An In atom (bonded to 6 O; 3.99 Å from the defect) at an O vacancy (charge +2; the missing O was bonded to 3 In; nearest metals In at 2.2 Å, In at 2.3 Å, In at 2.5 Å, In at 3.4 Å and In at 3.4 Å) in a-InGaO (In:Ga = 2:1) was studied in HSE06 on r2SCAN geometries (remark: such values missed their lab check, which had only other elements; a learned potential made the glass), where its nuclear quadrupole interaction constant C_Q(¹¹⁵In) equals -209 MHz.

An In atom (bonded to 5 O; to 4 O without the defect; 3.45 Å from the defect) at interstitial H (charge -1; as H on metal; nearest metals Zn at 1.7 Å, In at 1.8 Å, Ga at 2.8 Å, In at 3.3 Å and In at 3.4 Å) in amorphous mixed oxide of indium, gallium and zinc in the atomic proportions 4:1:1 was studied in LAK on r2SCAN geometries (remark: such values missed their lab check, which had only other elements; a learned potential made the glass; usually not the lowest form at this charge), where its nuclear quadrupole interaction constant C_Q(¹¹⁵In) equals 124 MHz.

An In atom (bonded to 6 O; 3.78 Å from the defect) at interstitial H (charge +1; as a hydroxyl; nearest metals Ga at 2.5 Å, In at 2.6 Å, In at 2.9 Å, In at 3.0 Å and In at 3.1 Å) in a-InGaO (In:Ga = 3:1) was studied in HSE06 on r2SCAN geometries (remark: such values missed their lab check, which had only other elements; a learned potential made the glass), where its nuclear quadrupole interaction constant C_Q(¹¹⁵In) equals 295 MHz.

An In atom (bonded to 5 O; 2.91 Å from the defect) at interstitial H (charge -1; as H on metal; nearest metals In at 1.9 Å, In at 2.0 Å, In at 2.9 Å, In at 3.1 Å and In at 3.3 Å) in amorphous In-Zn oxide (In:Zn = 5:1) was studied in r2SCAN (remark: such values missed their lab check, which had only other elements; a learned potential made the glass; usually not the lowest form at this charge; includes a lasting rearrangement of the glass; the sign means little, as η is near 1), where its nuclear quadrupole interaction constant C_Q(¹¹⁵In) equals -176 MHz and its quadrupole asymmetry parameter η equals 0.99.

An In atom (bonded to 6 O; 2.95 Å from the defect) at interstitial H (charge +1; as a hydroxyl; nearest metals Ga at 2.3 Å, Ga at 2.5 Å, Ga at 2.7 Å, In at 2.9 Å and In at 3.1 Å) in a-InGaO (In:Ga = 1:5) was studied in r2SCAN (remark: such values missed their lab check, which had only other elements; a learned potential made the glass), where its nuclear quadrupole interaction constant C_Q(¹¹⁵In) equals -134 MHz and its quadrupole asymmetry parameter η equals 0.12.

An In atom (bonded to 7 O; to 6 O without the defect; 3.96 Å from the defect) at an O vacancy holding two H (charge 0; as two H on metals; the missing O was bonded to 2 Ga and 1 Zn; nearest metals Ga at 1.7 Å, Zn at 2.6 Å, Ga at 2.6 Å, Ga at 3.1 Å and Ga at 3.1 Å) in amorphous mixed oxide of indium, gallium and zinc in the atomic proportions 1:2:1 was studied in HSE06 on r2SCAN geometries (remark: such values missed their lab check, which had only other elements; a learned potential made the glass; includes a lasting rearrangement of the glass), where its nuclear quadrupole interaction constant C_Q(¹¹⁵In) equals -166 MHz.

An In atom (bonded to 6 O at 2.11 to 2.32 Å) in amorphous mixed oxide of indium, gallium and zinc in the atomic proportions 1:3:6 (melt-quench model no. 6, without defects) was studied in HSE06 on r2SCAN geometries (remark: such values missed their lab check, which had only other elements; a learned potential made the glass; the sign means little, as η is near 1), where its nuclear quadrupole interaction constant C_Q(¹¹⁵In) equals -169 MHz.

An In atom (bonded to 5 O; 3.66 Å from the defect) at an O vacancy holding one H (charge +1; as H on metal; the missing O was bonded to 2 In and 2 Zn; nearest metals In at 1.9 Å, Zn at 2.0 Å, Zn at 2.4 Å, In at 2.6 Å and Ga at 3.5 Å) in amorphous mixed oxide of indium, gallium and zinc in the atomic proportions 5:1:3 was studied in LAK on r2SCAN geometries (remark: such values missed their lab check, which had only other elements; a learned potential made the glass), where its nuclear quadrupole interaction constant C_Q(¹¹⁵In) equals -267 MHz.

Within HSE06 on r2SCAN geometries, an In atom (bonded to 5 O; 3.20 Å from the defect) at interstitial H (charge +1; as a hydroxyl; nearest metals In at 2.6 Å, Ga at 2.6 Å, In at 2.7 Å, In at 3.1 Å and In at 3.2 Å) in amorphous mixed oxide of indium, gallium and zinc in the atomic proportions 2:1:3 (remark: such values missed their lab check, which had only other elements; a learned potential made the glass; includes a lasting rearrangement of the glass) is found to have a nuclear quadrupole interaction constant C_Q(¹¹⁵In) of -224 MHz.

Within HSE06 on r2SCAN geometries, an In atom (bonded to 6 O at 2.13 to 2.22 Å) in amorphous mixed oxide of indium, gallium and zinc in the atomic proportions 3:1:1 (melt-quench model no. 7, without defects) (remark: such values missed their lab check, which had only other elements; a learned potential made the glass) is found to have a nuclear quadrupole interaction constant C_Q(¹¹⁵In) of -61 MHz.

An In atom (neighbours O at 2.13, 2.16, 2.16, 2.21 and 2.22 Å; H at 1.89 Å; nearest metal In at 3.01 Å; 1.89 Å from the defect) at two interstitial H from a split H2 (charge 0; as one H on metal and a hydroxyl; the metals nearest to either H are In at 1.9 Å, In at 2.1 Å, In at 2.6 Å, In at 2.6 Å and In at 3.1 Å) in amorphous-phase In2O3 was studied in LAK on r2SCAN geometries (remark: such values missed their lab check, which had only other elements; a learned potential made the glass; includes a lasting rearrangement of the glass), where its nuclear quadrupole interaction constant C_Q(¹¹⁵In) equals -139 MHz and its quadrupole asymmetry parameter η equals 0.33.

An In atom (bonded to 5 O; 3.95 Å from the defect) at an O vacancy holding one H (charge -1; as H on metal; the missing O was bonded to 1 In, 1 Ga and 2 Zn; nearest metals Zn at 1.3 Å, Ga at 1.9 Å, Zn at 1.9 Å, In at 2.6 Å and Ga at 3.2 Å) in InGaZnO4 (amorphous, quench rate = 3 K/ps) was studied in LAK on r2SCAN geometries (remark: such values missed their lab check, which had only other elements; a learned potential made the glass; it may ionize in a larger cell; metals trap two of the electrons, and in HSE06 such forms are almost never as stable as charge +1; the sign means little, as η is near 1), where its nuclear quadrupole interaction constant C_Q(¹¹⁵In) equals 88 MHz.

An In atom (bonded to 6 O at 2.11 to 2.33 Å) in a-InZnO (In:Zn = 2:1) (melt-quench model no. 4, without defects) was studied in r2SCAN (remark: such values missed their lab check, which had only other elements; a learned potential made the glass), where its nuclear quadrupole interaction constant C_Q(¹¹⁵In) equals 84 MHz and its quadrupole asymmetry parameter η equals 0.18.

An In atom (bonded to 5 O at 2.08 to 2.22 Å) in a-InGaO (In:Ga = 1:2) (melt-quench model no. 4, without defects) was studied in r2SCAN (remark: such values missed their lab check, which had only other elements; a learned potential made the glass), where its nuclear quadrupole interaction constant C_Q(¹¹⁵In) equals 301 MHz and its quadrupole asymmetry parameter η equals 0.58.

Within r2SCAN, an In atom (bonded to 7 O; 3.67 Å from the defect) at interstitial H (charge -1; as H on metal; nearest metals In at 1.8 Å, In at 1.9 Å, Zn at 2.7 Å, Zn at 3.0 Å and In at 3.2 Å) in amorphous mixed oxide of indium, gallium and zinc in the atomic proportions 2:1:1 (remark: such values missed their lab check, which had only other elements; a learned potential made the glass; usually not the lowest form at this charge) is found to have a nuclear quadrupole interaction constant C_Q(¹¹⁵In) of 240 MHz and a quadrupole asymmetry parameter η of 0.42.

An In atom (bonded to 6 O; 2.95 Å from the defect) at interstitial H (charge +1; as a hydroxyl; nearest metals Zn at 2.4 Å, Zn at 2.4 Å, Zn at 2.6 Å, In at 2.6 Å and In at 2.9 Å) in a-InZnO (In:Zn = 1:3) was studied in r2SCAN (remark: such values missed their lab check, which had only other elements; a learned potential made the glass), where its nuclear quadrupole interaction constant C_Q(¹¹⁵In) equals 289 MHz and its quadrupole asymmetry parameter η equals 0.51.

An In atom (bonded to 5 O; 3.23 Å from the defect) at interstitial H (charge -1; as a hydroxyl; nearest metals Zn at 2.5 Å, Zn at 2.6 Å, Zn at 2.7 Å, In at 2.9 Å and Zn at 3.2 Å) in a-InZnO (In:Zn = 1:1) was studied in r2SCAN (remark: such values missed their lab check, which had only other elements; a learned potential made the glass; it may ionize in a larger cell; metals trap two of the electrons, and in HSE06 such forms are almost never as stable as charge +1), where its nuclear quadrupole interaction constant C_Q(¹¹⁵In) equals 222 MHz and its quadrupole asymmetry parameter η equals 0.61.

Within r2SCAN, an In atom (bonded to 5 O; to 6 O without the defect; 2.70 Å from the defect) at an O vacancy holding one H (charge -1; as H on metal; the missing O was bonded to 4 In; nearest metals In at 1.9 Å, In at 2.1 Å, In at 2.4 Å, In at 2.9 Å and Ga at 3.5 Å) in amorphous mixed oxide of indium, gallium and zinc in the atomic proportions 3:2:1 (remark: such values missed their lab check, which had only other elements; a learned potential made the glass; it may ionize in a larger cell; metals trap two of the electrons, and in HSE06 such forms are almost never as stable as charge +1) is found to have a nuclear quadrupole interaction constant C_Q(¹¹⁵In) of 431 MHz and a quadrupole asymmetry parameter η of 0.12.

Within LAK on r2SCAN geometries, an In atom (bonded to 7 O; to 6 O without the defect; 3.33 Å from the defect) at an O vacancy with one H 6.0 Å away (charge -1; as H on metal; the missing O was bonded to 1 In and 2 Ga; the metals nearest to the vacant site are In at 2.0 Å, Zn at 2.3 Å, Ga at 2.5 Å, Ga at 3.0 Å and In at 3.1 Å) in amorphous mixed oxide of indium, gallium and zinc in the atomic proportions 2:3:1 (remark: such values missed their lab check, which had only other elements; a learned potential made the glass; it may ionize in a larger cell; metals trap two of the electrons, and in HSE06 such forms are almost never as stable as charge +1) is found to have a nuclear quadrupole interaction constant C_Q(¹¹⁵In) of 200 MHz.

An In atom (with a share of the trapped electrons; neighbours O at 2.03, 2.13 and 2.16 Å; nearest metal Ga at 2.59 Å; 4.21 Å from the defect) at interstitial H (charge -1; as a hydroxyl; nearest metals Ga at 2.5 Å, Zn at 2.5 Å, Ga at 2.5 Å, Ga at 2.5 Å and Ga at 2.7 Å) in amorphous In-Ga-Zn oxide (In:Ga:Zn = 1:4:1) was studied in HSE06 on r2SCAN geometries (remark: such values missed their lab check, which had only other elements; a learned potential made the glass; metals trap two of the electrons, and in HSE06 such forms are almost never as stable as charge +1; includes a lasting rearrangement of the glass; the sign means little, as η is near 1), where its nuclear quadrupole interaction constant C_Q(¹¹⁵In) equals 416 MHz and its quadrupole asymmetry parameter η equals 0.96.

An In atom (bonded to 5 O; 2.06 Å from the defect) at an O vacancy (charge +2; the missing O was bonded to 1 In and 2 Ga; nearest metals Ga at 1.7 Å, Ga at 1.8 Å, In at 2.1 Å, Ga at 2.9 Å and Ga at 3.2 Å) in amorphous In-Ga oxide (In:Ga = 1:1) was studied in r2SCAN (remark: such values missed their lab check, which had only other elements; a learned potential made the glass; includes a lasting rearrangement of the glass), where its nuclear quadrupole interaction constant C_Q(¹¹⁵In) equals -307 MHz and its quadrupole asymmetry parameter η equals 0.72.

Within HSE06 on r2SCAN geometries, an In atom (bonded to 6 O; to 5 O without the defect; 3.78 Å from the defect) at an O vacancy with one H 2.5 Å away (charge -1; as H on metal; the missing O was bonded to 3 In; the metals nearest to the vacant site are In at 1.9 Å, In at 2.2 Å, In at 2.4 Å, In at 2.5 Å and Ga at 3.6 Å) in amorphous mixed oxide of indium, gallium and zinc in the atomic proportions 5:1:6 (remark: such values missed their lab check, which had only other elements; a learned potential made the glass; it may ionize in a larger cell; metals trap two of the electrons, and in HSE06 such forms are almost never as stable as charge +1; includes a lasting rearrangement of the glass) is found to have a nuclear quadrupole interaction constant C_Q(¹¹⁵In) of -134 MHz.

Within LAK on r2SCAN geometries, an In atom (bonded to 5 O; to 6 O without the defect; 3.95 Å from the defect) at interstitial H (charge -1; as H on metal; nearest metals Zn at 1.9 Å, In at 1.9 Å, Zn at 2.2 Å, Zn at 2.5 Å and Zn at 3.2 Å) in amorphous In-Ga-Zn oxide (In:Ga:Zn = 1:1:4) (remark: such values missed their lab check, which had only other elements; a learned potential made the glass; usually not the lowest form at this charge; includes a lasting rearrangement of the glass) is found to have a nuclear quadrupole interaction constant C_Q(¹¹⁵In) of 172 MHz.